Calculated properties

polar orthorhombic (Pca21) Hf0.5Zr0.5O2 with Mg on 6.25% of the cation sites and compensating vacancies on 3.12% of the O sites, (001) film at -2% biaxial strain, one quasi-random Hf15Zr15Mg2O62 cell | HSE06 on r²SCAN+rVV10 geometries (remark: not checked against measurements) | calculated band gap (counting any defect levels): 5.45 eV
Be-doped rock-salt MgO (2 Be replacing Mg in 16 formula units), (001) film in coherent epitaxy on NbN, one quasi-random atomic arrangement of symmetry P1 | HSE06 on r²SCAN+rVV10 geometries (remark: not checked against measurements) | calculated band gap: 5.78 eV
Sc-substituted wurtzite AlN (25% cation-site substitution), film orientation (0001), -1% biaxial strain, single quasi-random Al36Sc12N48 supercell, lowest unconstrained path located for switching 48 formula units | HSE06 on r²SCAN+rVV10 geometries | calculated band gap (at the transition state): 4.65 eV
ZrO2 + 3.12 at.% Mg (cation basis), orthorhombic Pbca, antipolar, with 1.56% of O sites empty to balance the dopant charge, in-plane lattice fixed to the polar phase's (111) plane at -1% biaxial strain, most stable orientation of this phase, one Zr31MgO63 special quasirandom structure | HSE06 on r²SCAN+rVV10 geometries (remark: not checked against measurements) | calculated band gap (counting any defect levels): 5.24 eV
polar orthorhombic (Pca21) Hf0.5Zr0.5O2 with Ta on 3.12% of the cation sites and N on 1.56% of the anion sites, fully relaxed, one Zr16Hf15TaO63N SQS, uniform shift-across (SA) switching path through Pbcm, O passing through the cation planes | HSE06 on r²SCAN+rVV10 geometries | calculated band gap (at the transition state): 5.08 eV
CaZrO3 in its perovskite form, coherently strained (001) film, biaxial ε_∥ = -2%, P21/m symmetry | HSE06 on r²SCAN+rVV10 geometries (remark: not checked against measurements) | calculated band gap: 5.68 eV
ZrO2 in the antipolar Pbca phase with La substituting on 6.25% of cation sites and O-site vacancies on 1.56% (compensating) plus 1.56% (uncompensated) of O sites, stress-free, Zr30La2O62 SQS supercell, one configuration | r²SCAN (remark: not checked against measurements) | calculated band gap (counting any defect levels): 0.64 eV
Nd-substituted wurtzite GaN (16.7% cation-site substitution), zero stress, single Ga40Nd8N48 SQS, homogeneous polarization switching via the nonpolar h-BN-like phase | HSE06 on r²SCAN+rVV10 geometries (remark: 4f levels left out) | calculated band gap (at the transition state): 2.26 eV
180° wall with an (010) wall plane in the polar o-phase (Pca2_1) of Hf0.5Zr0.5O2, with the tetragonal pattern kept and the polar layers shifted by half a cell, cations ordered in planes that alternate along c, at -2% biaxial strain across the polar axis | HSE06 on r²SCAN+rVV10 geometries (remark: not checked against measurements) | calculated band gap (of a single domain, on the supercell's k-mesh): 5.64 eV | calculated band gap (with the walls, on the supercell's k-mesh): 5.57 eV | valence band edge relative to a single domain's: 0.08 eV | conduction band edge relative to a single domain's: 0.01 eV
wurtzite AlN with Ca on 16.7% of the cation sites and Zr on 16.7% of the cation sites, (0001) film at -2% biaxial strain, one quasi-random Al32Ca8Zr8N48 cell | r²SCAN+rVV10 (remark: the same calculation in HSE06 missed its lab check) | calculated band gap (counting any defect levels): 1.94 eV
ZrO2 (Pca2₁), (001)-oriented film, -3% biaxial strain | G0W0@r²SCAN on r²SCAN+rVV10 geometries (remark: not checked against measurements) | calculated band gap: 5.71 eV
wurtzite ZnO with Ca on 25% of the cation sites, (0001) film at +1% biaxial strain, one quasi-random Zn36Ca12O48 cell | DFT-LDA (remark: the same calculation in HSE06 missed its lab check) | calculated band gap (counting any defect levels): 1.50 eV
yttrium- and scandium-doped Pca2_1 ZrO2 with the two dopants on 6.25% and 6.25% of the cation sites respectively and 3.12% of the O sites vacant for charge compensation, zero external stress, single Zr28Y2Sc2O62 SQS cell, lowest-lying free (unconstrained) switching path found, 32-f.u. cell | HSE06 on r²SCAN+rVV10 geometries (remark: a more distorted form of the stress-free polar phase is lower) | calculated band gap (at the transition state): 5.26 eV
rs-ZnO with 50 cation% Cd, stress-free, Zn24Cd24O48 SQS supercell, one configuration | HSE06 on r²SCAN+rVV10 geometries (remark: this method missed its lab check; an electronic state is unsure) | calculated band gap (counting any defect levels): 1.42 eV
lanthanum- and gallium-doped Pca2_1 Hf0.5Zr0.5O2 with the two dopants on 3.12% and 3.12% of the cation sites respectively and 1.56% of the O sites vacant for charge compensation, stress-free boundary conditions, one quasirandom Hf15Zr15LaGaO63 simulation cell, whole-cell polarization switching that swaps polar and spacer layers | HSE06 on r²SCAN+rVV10 geometries (remark: the band's highest image may be no saddle; another path to the same state is lower) | calculated band gap (at the transition state): 5.00 eV
tetragonal P42/nmc HfO2 with Sc substituting 18.8% of the cation sites and charge-compensating vacancies on 4.69% of the O sites, stress-free, Hf26Sc6O61 SQS supercell, one configuration | r²SCAN (remark: not checked against measurements; the tetragonal cell is distorted, and is tetragonal only on average; nearer to cubic than to tetragonal) | calculated band gap (counting any defect levels): 4.74 eV
monoclinic HfO2, space group P21/c, doped with calcium (3.12% of cation sites) and containing 1.56% compensating oxygen vacancies, in-plane lattice fixed to the polar phase's (111) plane at -2% biaxial strain, most stable orientation of this phase, one Hf31CaO63 special quasirandom structure | r²SCAN (remark: not checked against measurements; the monoclinic phase is strongly distorted) | calculated band gap (counting any defect levels): 4.40 eV
antipolar orthorhombic (Pbca) Hf0.5Zr0.5O2 doped with 9.38 cat.% Ti, stress-free, Zr15Hf14Ti3O64 SQS supercell, one configuration | HSE06 on r²SCAN+rVV10 geometries (remark: not checked against measurements) | calculated band gap (counting any defect levels): 4.63 eV
HfO2 (Pca2₁), (101)-oriented film, -2% biaxial strain | HSE06 on r²SCAN+rVV10 geometries (remark: not checked against measurements) | calculated band gap: 6.16 eV
Hf0.5Zr0.5O2 + 6.25 at.% Ga (cation basis), orthorhombic Pbca, antipolar, with 1.56% of O sites empty to balance the dopant charge, in-plane lattice fixed to the polar phase's (111) plane at -1% biaxial strain, most stable orientation of this phase, one Hf15Zr15Ga2O63 special quasirandom structure | HSE06 on r²SCAN+rVV10 geometries (remark: not checked against measurements) | calculated band gap (counting any defect levels): 5.15 eV
polar Pca2₁ phase of ZrO2 with 6.25 cat.% Sc and compensating vacancies on 1.56% of O sites, (001) epitaxial film, biaxial strain of +2%, alloy modelled by one Zr30Sc2O63 SQS, spatially uniform switching by oxygen transit through the metal planes, via Pbcm | HSE06 on r²SCAN+rVV10 geometries | calculated band gap (at the transition state): 4.57 eV
AbC AcB-stacked antiparallel bilayer SnS2, under +2% biaxial strain, stacking listed bottom to top, anions in uppercase | rev-vdW-DF2 with spin-orbit coupling (remark: not checked against measurements) | calculated band gap: 1.27 eV
parallel-stacked bilayer H-MoTe2 (AbA BcB), under +4% biaxial strain, stacking listed bottom to top, anions in uppercase | HSE06 on r²SCAN+rVV10 geometries (remark: not checked against measurements) | calculated band gap: 0.69 eV
wurtzite GaN with Sc on 33.3% of the cation sites, with the dopants filling whole columns along c, stress-free, Ga32Sc16N48 cell | HSE (remark: this method missed its lab check) | calculated band gap (counting any defect levels): 3.77 eV
tetragonal HfO2 (P42/nmc) with Si on 12.5% of cation sites in a layer-by-layer filling of adjacent cation planes normal to the polar phase's c axis, supercell of Hf28Si4O64, σ_ij = 0 for all components | HSE06 on r²SCAN+rVV10 geometries (remark: not checked against measurements; the tetragonal cell is distorted, and is tetragonal only on average) | calculated band gap (counting any defect levels): 6.28 eV
non-polar orthorhombic (Pbcn) HfO2 with N on 9.38% of the anion sites and compensating vacancies on 4.69% of the O sites, supercell of Hf32O55N6, σ_ij = 0 for all components | GGA-PBEsol (remark: not checked against measurements) | calculated band gap (counting any defect levels): 2.85 eV
wurtzite Al0.75Sc0.25N with Y on 16.7% of the cation sites, (0001) film at +2% biaxial strain, one quasi-random Al28Sc12Y8N48 cell | HSE06 on r²SCAN+rVV10 geometries (remark: this method missed its lab check) | calculated band gap (counting any defect levels): 3.88 eV
brookite TiO2 with 6 Hf for Ti in 8 formula units, one quasi-random cell, stress-free, space group Pc | HSE06 on r²SCAN+rVV10 geometries (remark: not checked against measurements; the brookite cell's phonons weren't tested) | calculated band gap: 4.75 eV
P21/c ZrO2 with 12.5% of the cations replaced by Al and 12.5% by Ta, stress-free, Zr24Al4Ta4O64 SQS supercell, one configuration | r²SCAN+rVV10 (remark: not checked against measurements) | calculated band gap (counting any defect levels): 3.83 eV
LaAlO3 in its perovskite form, (001)-oriented film under +1% biaxial strain, space group Imma | DFT-LDA (remark: not checked against measurements) | calculated band gap: 3.61 eV
α-PbO2-phase TiO2 with 1 Y on the Ti sublattice and 1 Cl on the O sublattice per 8-f.u. supercell, most stable of the configurations tested, unstressed, P1 space group | HSE06 on r²SCAN+rVV10 geometries (remark: not checked against measurements; the α-PbO2-type cell is partly reconstructed; functionals give different forms of the α-PbO2-type cell; the α-PbO2-type cell's phonons weren't tested) | calculated band gap: 4.14 eV
w-BeO with a 180° domain wall on (21-30), kinked IDB*, kink spacing 2½ cells, migrating by kink motion, +4% biaxial strain perpendicular to the polar axis | r²SCAN+rVV10 (remark: not checked against measurements; small changes of the gap are unreliable) | calculated band gap (of a single domain, on the supercell's k-mesh): 7.67 eV | calculated band gap (with the walls, on the supercell's k-mesh): 7.58 eV | valence band edge relative to a single domain's: 0.05 eV | conduction band edge relative to a single domain's: -0.03 eV